Computed values

- HfSiC2 [R3m], (11-20) surface, 6.6 Å film: PET-OMAD-S (machine-learned potential) surface energy σ 1.57 J/m^2